According to GGA-PBEsol, Cd substituting for Ag in Ag2HgO4 in I41/a (1 in 8) has a net spin magnetisation per cell of 0.927 μ_B and a maximum site-projected spin moment of 0.158 μ_B.

At the PET-MAD-S 1.6 (machine-learned potential) level, a neutral Pt-on-Sn antisite (Pt_Sn) in La2Pt3Sn in P6_3/mmc (36-site supercell, all Δμ = 0 relative to the elemental phases) shows an E_f of 0.00 eV.

At the WC level, a substitutional Cl impurity at the S site (Cl_S) (next to 4 Mg) in Mg3Cd3S2Se4 in P3m1 (site fraction 1/8) (remark: doubtful) shows a net spin magnetisation per cell of 0.151 μ_B and a maximum site-projected spin moment of 0.008 μ_B.

At the MS-PBEl level, a substitutional Cl impurity at the F site (Cl_F) (site 2 of 6) in Ag3SbF12 in P-1 (site fraction 1/24) shows a calculated largest Eg near the Fermi energy of 1.551 eV and a calculated electronic gap between occupied and empty levels of 0.082 eV.

At the LDA level, Sb substituting for Si in ilmenite-type ZnSiO3 in R-3 (1 in 8) (remark: doubtful: it includes the strain energy of another functional's geometry) shows a ΔE_sub of 6.52 eV.

According to HSE06, the (10-10) Pd2NiSb6 surface in P-31m (11.4 Å thick film) has a work function of 4.71 eV.

According to r²SCAN, AuInSb in P3m1 has an atomic volume of 24.7 Å3/atom.

According to r2SCAN+D3(BJ), Ba5O4 in I4/m has an atomic volume of 24.0 Å3/atom.

According to r2SCAN+rVV10, a substitutional vanadium impurity at the Sn site in Ag2SnSe3 in Cm (site fraction 1/6) has a net spin magnetisation per cell of 1 μ_B and a maximum site-projected spin moment of 1.160 μ_B.

At the r²SCAN level, N substituting for C (site 3 of 4) in Si2C in Cm (12.5% N) shows a density of states within about 0.4 eV of the Fermi energy of 0.128 states/eV per atom.

According to GGA-PBEsol, La3YPtCu3 in Pmm2 has a polycrystalline P-wave velocity of 3.229 km s⁻¹, a vt (polycrystal) of 1.442 km s⁻¹ and an elastic-constant Debye temperature TD of 169.8 K.

At the N12 level, a neutral Hg vacancy defect (Vac_Hg) (next to 1 S and 3 Se) in Hg2Zn5S4Se3 in Cm (42-site supercell, all Δμ = 0 relative to the elemental phases) (remark: doubtful: it includes the strain energy of another functional's geometry) shows an E_f of 1.20 eV.